Simulation summary

r2SCAN meta-GGA run on magnesium chromium niobium nitride (Mg16Cr7NbN24) [Pm] finished: volume = 11.9 Å³/atom
r2SCAN meta-GGA run on Mg3MoO6 [R-3] finished: volume = 10.8 Å³/atom